DFT results

* niobium iron boride NbFe4B2, (100) thin film, ~8 Å thick, indexed on the ordered crystal's axes, outermost Fe replaced by Co: r2SCAN electronic DOS in a window of about ±0.2 eV centered on the Fermi energy 0.653 states/eV per atom, spin polarization ratio near the Fermi energy -16.27 %, largest local magnetic moment (spin contribution) 2.515 Bohr magnetons
* monoclinic Ni3Te2Se4 (010) surface (#12), 5.5-Å-thick slab: HSE06 electronic DOS in a window of about ±0.2 eV centered on the Fermi energy 0.439 states/eV per atom
* WAl intermetallic, (001) thin film, approximately 12 Å thick, {100} in cubic notation, with copper replacing the outermost aluminum: r2SCAN electronic DOS in a window of about ±0.2 eV centered on the Fermi energy 1.000 states/eV per atom
* Ti4MoCo3 (P4/mmm), (110) surface, 8.5 Å film: r2SCAN+rVV10 electronic DOS in a window of about ±0.2 eV centered on the Fermi energy 0.748 states/eV per atom
* trigonal hafnium zirconium carbide HfZr2C3 (10-10) surface (#164), 5.7-Å-thick slab: r2SCAN+rVV10+SOC electronic DOS in a window of about ±0.2 eV centered on the Fermi energy 0.534 states/eV per atom
* NiAu2Zn3 intermetallic, (101) thin film, ~9 Å thick, indexed on the ordered crystal's axes, outermost Au replaced by Pd: PBEsol (remark: doubtful) electronic DOS in a window of about ±0.2 eV centered on the Fermi energy 0.373 states/eV per atom
* NiSi, (001) film, about 11 Å thick, with Pt for the outermost Ni: LDA electronic DOS in a window of about ±0.2 eV centered on the Fermi energy 0.331 states/eV per atom
* monoclinic SrNi2In2 intermetallic (#12), (001) slab, 9.6-Å-thick slab: r2SCAN-L (remark: doubtful) electronic DOS in a window of about ±0.2 eV centered on the Fermi energy 0.773 states/eV per atom
* cubic CuZnBi intermetallic (#216), (110) slab, 4.4-Å-thick slab: HISS (remark: doubtful) electronic DOS in a window of about ±0.2 eV centered on the Fermi energy 0.162 states/eV per atom
* rhombohedral Ag6InAl intermetallic (#148): LDA electronic DOS in a window of about ±0.2 eV centered on the Fermi energy 0.238 states/eV per atom
* tetragonal Ba8La intermetallic (#139), (100) slab, 19.0-Å-thick slab: WC electronic DOS in a window of about ±0.2 eV centered on the Fermi energy 1.369 states/eV per atom
* HfV6Sn6 (P6/mmm), (10-11) surface, 12.4 Å film: optPBE-vdW electronic DOS in a window of about ±0.2 eV centered on the Fermi energy 0.728 states/eV per atom